Computed values

* InGaZnO4 with an amorphous structure, O atom (bonded to 1 Ga and 3 Zn; 3.43 Å from the defect) at an O vacancy (charge +2; the missing O was bonded to 1 Ga and 2 Zn; nearest metals Zn at 2.2 Å, Ga at 2.5 Å, Zn at 2.8 Å, Ga at 3.1 Å and Ga at 3.5 Å): r2SCAN meta-GGA (remark: not checked against measurements; a learned potential made the glass; without the cell's charged background, about 0.2 eV higher per unit of positive charge; with the core hole its sign may differ) initial-state O 1s core-level shift (CLS) from the mean O binding energy in the defect-free film 0.56 eV, change in the atom's initial-state O 1s binding energy on introducing the defect 0.21 eV